First-principles data

Crystal  Method  Result
NiWO4(120)/Nb2O5(100) interface  r2SCAN+rVV10 with HSE06 band edges  valence band discontinuity ΔE_v (positive if higher in NiWO4) 1.26 eV; conduction band discontinuity ΔE_c (positive if higher in NiWO4) 1.04 eV
Fm-3m CaO(100) on I41/a CaWO4(001)  r2SCAN+rVV10 with HSE06 band edges  valence band discontinuity ΔE_v (positive if higher in CaO) 2.22 eV; conduction band discontinuity ΔE_c (positive if higher in CaO) 1.95 eV